r2SCAN meta-GGA predicts that the Hf-H pair (Hf_{Ga}–H_{i}) in monoclinic Ga2O3 (charge state 0, at the Ga site coordinated by 6 O at 1.94–2.07 Å) (remark: such values missed their lab check, which had only other elements) has a Ga 2p ΔBE (initial state, defective minus perfect crystal, 2-atom average at 2.3 Å from the defect center) of -0.11 eV, an initial-state Ga 2p core-level shift ΔE_B with respect to the perfect crystal for the atom at 3.0 Å from the defect centre of 0.08 eV, an initial-state Ga 2p core-level shift ΔE_B with respect to the perfect crystal for the atom at 3.5 Å from the defect centre of -0.14 eV, an initial-state Ga 2p core-level shift ΔE_B with respect to the perfect crystal for the atom at 3.9 Å from the defect centre of -0.02 eV and an initial-state Ga 2p core-level shift ΔE_B with respect to the perfect crystal for the atom at 4.2 Å from the defect centre of -0.17 eV. r2SCAN meta-GGA gives the As-B pair (As_{N}–B_{Ga}) in GaN (in the q = +2 charge state) (remark: such values missed their lab check, which had only other elements) an initial-state Ga 2p core-level shift ΔE_B with respect to the perfect crystal for the atom at 2.9 Å from the defect centre of 1.22 eV, an initial-state Ga 2p core-level binding energy shift relative to the pristine crystal, averaged over 2 atoms at 3.0 Å from the defect center (lower value of 2 inequivalent site types at that distance) of 0.82 eV, an initial-state Ga 2p core-level binding energy shift relative to the pristine crystal for an atom 3.0 Å from the defect center (higher value of 2 inequivalent site types at that distance) of 0.99 eV, a Ga 2p ΔBE (initial state, defective minus perfect crystal, 2-atom average at 3.1 Å from the defect center) of 1.00 eV, an initial-state ΔE_B(Ga 2p), defective minus perfect crystal, for a single atom 3.2 Å from the defect centre (lower signed value of 2 site types there) of 0.79 eV and an initial-state Ga 2p core-level binding energy shift relative to the pristine crystal for an atom 3.2 Å from the defect center (higher value of 2 inequivalent site types at that distance) of 0.85 eV.